r2SCAN on HSE06 geometries predicts that the nitrogen-vacancy pair (N_B–V_B) in h-boron nitride [P6₃/mmc, hexagonal] (at the measured lattice, charge -2, spin 1/2, about C1 symmetry, nucleus: B with 3 N at 1.43 to 1.48 Å, 2.39 Å from the atom with the most spin) (remark: in a test radical the isotropic part was over 25% off the all-electron value) has an isotropic ¹¹B hyperfine coupling a of 3.34 MHz and an axial ¹¹B hyperfine coupling b (A∥ = a + 2b) of 5.37 MHz.